Relaxed structures from a DFT study of Mn substituting for Ni at the Σ9 (221)[1-10] symmetric tilt grain boundary in CsCl-type NiAl

They can include metastable forms and reference structures, such as a clean host or a free molecule. Learned potentials proposed many of the starting structures, and made any amorphous part.

A bicrystal and its third vector (Al84MnNi83, net moment 3.7 μB), relaxed in r2SCAN:
168
Lattice="6.075 6.0749 0.0077 -6.075 6.0749 0.0077 0 0.0351 27.7545" pbc="T T T"
Al -4.052 4.292 0.299
Al -0.003 4.292 0.3
Al 4.049 4.292 0.308
Ni -0.002 2.108 1.273
Ni -0.002 6.521 1.342
Ni 4.048 6.521 1.342
Ni -2.027 8.183 1.288
Ni 2.023 8.183 1.278
Ni -4.052 6.52 1.35
Al -2.027 5.586 2.274
Al 2.023 5.585 2.28
Al -0.002 11.66 2.281
Al -2.027 2.741 2.731
Al 2.023 2.741 2.741
Ni -4.052 4.207 2.728
Ni -0.002 4.207 2.729
Ni 4.048 4.207 2.737
Al -0.002 8.816 2.739
Ni -0.003 1.591 3.648
Ni -2.027 7.666 3.663
Ni 2.023 7.668 3.653
Al -4.052 6.263 4.01
Al -0.002 6.264 4.003
Al 4.047 6.264 4.003
Ni -2.026 4.81 4.523
Ni 2.023 4.807 4.53
Ni -0.004 10.885 4.531
Al -0.001 3.52 5.028
Al -2.028 9.595 5.044
Al 2.023 9.597 5.033
Ni -2.027 2.167 5.427
Ni 2.023 2.163 5.44
Ni -0.002 8.242 5.434
Al -0.003 0.805 5.945
Al 2.023 6.88 5.948
Al -2.027 6.88 5.96
Ni -4.052 5.546 6.395
Ni -0.001 5.544 6.397
Ni 4.046 5.544 6.404
Al -2.026 4.188 6.901
Al 2.023 4.185 6.909
Al -0.003 10.263 6.909
Ni -0.001 2.83 7.394
Ni -2.028 8.905 7.409
Ni 2.023 8.909 7.394
Al -0.002 7.571 7.836
Al 4.047 7.571 7.836
Al -4.052 7.567 7.854
Ni -0.005 0.139 8.356
Ni -2.024 6.214 8.371
Ni 2.023 6.212 8.352
Al -4.052 4.869 8.773
Al -0.001 4.863 8.779
Al 4.046 4.863 8.787
Ni 2.023 3.547 9.298
Ni -2.027 3.552 9.288
Ni -0.003 9.627 9.296
Al -0.002 2.128 9.771
Al -2.028 8.203 9.786
Al 2.023 8.205 9.766
Ni -4.052 6.843 10.184
Ni 0.002 6.848 10.151
Ni 4.043 6.848 10.151
Al -2.026 5.59 10.884
Al 2.023 5.586 10.881
Al -0.004 11.665 10.891
Ni -4.052 4.128 11.067
Ni -0.006 4.121 11.086
Ni 4.051 4.121 11.093
Al -2.025 2.797 11.616
Al 2.023 2.817 11.635
Al -0.005 8.872 11.623
Ni 0.004 1.731 12.297
Ni -2.034 7.806 12.313
Ni 2.023 7.79 12.287
Ni -4.052 6.181 12.528
Ni 0.001 6.195 12.468
Ni 4.044 6.195 12.468
Al 2.023 9.863 13.517
Al 0.002 3.834 13.578
Al -2 5.787 13.633
Al 2.023 5.775 13.636
Al -2.032 9.909 13.593
Al -0.03 11.862 13.64
Al -4.052 7.913 14.181
Al -0.001 7.882 14.169
Al 4.047 7.882 14.169
Ni -2.048 3.994 15.146
Ni 2.023 4.007 15.167
Ni 0 5.656 15.218
Ni 4.045 5.656 15.226
Ni 0.019 10.069 15.154
Mn -4.052 5.544 15.313
Al -0.053 0.621 16.156
Al 2.023 6.606 16.16
Al -1.977 6.696 16.172
Al -0.012 3.41 16.647
Ni -4.052 7.983 16.62
Ni 0.007 7.999 16.615
Ni 4.038 7.999 16.615
Al 2.023 9.39 16.75
Al -2.018 9.484 16.662
Ni 2.023 4.548 17.538
Ni -2.063 4.603 17.507
Ni 0.034 10.678 17.515
Al 0 5.959 17.893
Al 4.046 5.959 17.901
Al -4.052 5.994 17.967
Ni -0.015 1.352 18.42
Ni -2.015 7.427 18.435
Ni 2.023 7.397 18.419
Al -2.038 2.644 18.904
Al 2.023 2.63 18.931
Al 0.009 8.719 18.912
Ni -0.018 3.983 19.303
Ni -2.011 10.058 19.319
Ni 2.023 10.067 19.364
Al 2.023 5.332 19.842
Al -2.025 5.352 19.838
Al -0.004 11.427 19.845
Ni -4.052 6.694 20.344
Ni 0.002 6.687 20.292
Ni 4.043 6.687 20.292
Al -0.007 1.97 20.797
Al -2.022 8.045 20.813
Al 2.023 8.034 20.802
Ni -2.032 3.322 21.28
Ni 2.023 3.314 21.303
Ni 0.002 9.397 21.287
Al -4.052 4.661 21.739
Al -0.003 4.657 21.717
Al 4.049 4.657 21.725
Ni -2.026 6.018 22.251
Ni 2.023 6.008 22.251
Ni -0.003 12.093 22.259
Al -4.052 7.366 22.705
Al 0 7.364 22.677
Al 4.046 7.364 22.677
Ni -0.006 2.608 23.189
Ni -2.024 8.683 23.205
Ni 2.023 8.68 23.193
Al -2.028 4.023 23.66
Al 2.023 4.024 23.672
Al -0.001 10.098 23.668
Ni -0.006 5.379 24.036
Ni 4.051 5.379 24.044
Ni -4.052 5.373 24.055
Al -0.002 0.569 24.766
Al -2.027 6.644 24.782
Al 2.023 6.639 24.769
Ni -4.052 8.114 25
Ni -0.003 8.109 24.982
Ni 4.048 8.109 24.983
Al -0.004 3.348 25.528
Al -2.025 9.423 25.544
Al 2.023 9.411 25.538
Ni -2.031 4.437 26.183
Ni 2.023 4.436 26.194
Ni 0.002 10.512 26.191
Ni -4.052 6.045 26.36
Ni -0.002 6.038 26.352
Ni 4.047 6.038 26.359
Al -0.004 0.398 27.508
Al -2.027 2.339 27.463
Al 2.023 2.339 27.475
Al -2.025 6.473 27.524
Al 2.023 6.474 27.514
Al -0.003 8.414 27.471
